We ran r²SCAN+rVV10 on the etch step *AsH + HF(g) → F (on 1 Ga) + *AsH-H (HF splitting its H-F bond) on GaAs(110), with one OH on each top Ga and one H on each top As (1.35 nm² surface cell) (remark: the surface is metastable, as it has a lower form) and found that its new As–H bond length in the product is 1.50 Å.